Calculated properties

Task: estimate the N12-SX result for the MgZnSSe(10-10) surface in #186 (6.9 Å film).
Answer: EA 3.17 eV

Task: estimate the DFT (LDA) result for the Cs2K2HgSb2(11-20) surface in #166 (15.2 Å film).
Answer: EA 1.95 eV

Task: estimate the DFT-PBEsol result for the NaCa3Bi2H(100) surface in #71 (4.6 Å film).
Answer: EA 2.17 eV

Task: estimate the BEEF-vdW result for the (11-20) surface of AcCuTeO6 in P312 (10.4 Å film).
Answer: EA 6.33 eV

In experiments on ZrO2 (phase not stated), the electron affinity is 2.07 eV.
Task: estimate the hybrid DFT (HSE06) result for the (110) surface of ZrO2 in Pca21 (7.3 Å film).
Answer: EA 1.50 eV

Q: What does hybrid DFT (HSE06) give for the CsAuClF2(100) surface in #12 (9.4 Å film)?
A: The EA is 3.90 eV.

Q: What does DFT (r2SCAN) give for the Rb2PdBr4Cl2(101) surface in #139 (17.6 Å film)?
A: The EA is 5.58 eV.

Task: estimate the HISS result for the BaSr3S4(110) surface in #123 (12.2 Å film).
Answer: EA 1.55 eV

Task: estimate the DFT (r2SCAN) result for the Cs2Pt2NiSe4(110) surface in #69 (5.7 Å film).
Answer: EA 3.57 eV

Q: What does hybrid DFT (HSE06) give for the (11-20) surface of Y2CF2 in P-3m1 (9.1 Å film)?
A: The EA is 1.65 eV.

Task: estimate the DFT-PBEsol result for the CsY2TlSe4(11-20) surface in #187 (8.3 Å film).
Answer: EA 2.49 eV

Q: What does HSE12s give for the KRhF6(11-20) surface in #148 (7.5 Å film)?
A: The EA is 7.93 eV.

Task: estimate the rVV10 result for a sheet of BiAsSe3 in #160 (2 layers).
Answer: EA 5.31 eV

Task: estimate the DFT-PBEsol result for the (001) surface of In2S2Se in C2/c (8.9 Å film).
Answer: EA 4.77 eV

Task: estimate the hybrid DFT (HSE06) result for the In4GaP4As(100) surface in #119 (8.2 Å film).
Answer: EA 3.75 eV

Q: What does BLYP give for Ga substituting for Sn in a sheet of Sn2HfF8 (1 in 8) (remark: doubtful)?
A: The EA is 3.81 eV.

Task: estimate the HISS+SOC result for the (010) surface of SrLaCuSe3 in P21/m (6.2 Å film).
Answer: EA 2.92 eV

Q: What does DFT-PBEsol give for the BaSrPBr(11-20) surface in #160 (9.0 Å film)?
A: The EA is 2.04 eV.

Q: What does SCAN give for the (110) surface of BeZnS2 in Pmn21 (9.7 Å film)?
A: The EA is 3.50 eV.

Task: estimate the HSEsol result for a sheet of Si2Se in #63 (1 layer).
Answer: EA 4.54 eV

Task: estimate the r²SCAN+rVV10 result for the scheelite-type YVO4(101) surface in #88 (4.6 Å film).
Answer: EA 3.40 eV

Task: estimate the DFT-PBEsol result for the CsUAuSe3(110) surface in #63 (4.0 Å film).
Answer: EA 3.35 eV

Q: What does HSEsol give for the InAlSe2(001) surface in #15 (22.1 Å film)?
A: The EA is 4.02 eV.

Task: estimate the DFT-PBEsol result for the MgIn2Se4(101) surface in #121 (20.7 Å film).
Answer: EA 4.95 eV

Task: estimate the DFT-PBEsol result for the In3As2Sb(110) surface in #36 (8.6 Å film).
Answer: EA 3.91 eV

Q: What does DFT (r2SCAN) give for the (100) surface of BaSiTe3 in P-1 (11.3 Å film)?
A: The EA is 3.44 eV.

Task: estimate the hybrid DFT (HSE06) result for the Fr5AuBr4(100) surface in #139 (10.3 Å film).
Answer: EA 1.51 eV

Q: What does DFT (LDA) give for the (110) surface of InAlBP3 in Pmn21 (10.5 Å film)?
A: The EA is 4.45 eV.

Q: What does DFT (r2SCAN) give for the (001) surface of LaSeO3F in P21/m (13.4 Å film)?
A: The EA is 1.25 eV.

Q: What does hybrid DFT (HSE06) give for the GaTaO4(001) surface in #12 (6.4 Å film)?
A: The EA is 2.39 eV.

Task: estimate the r²SCAN+D3(BJ) result for a sheet of SiTe in #36 (3 layers).
Answer: EA 3.91 eV

Task: estimate the hybrid DFT (HSE06) result for the (10-10) surface of K2MnGeF6 in R-3 (7.0 Å film).
Answer: EA 1.06 eV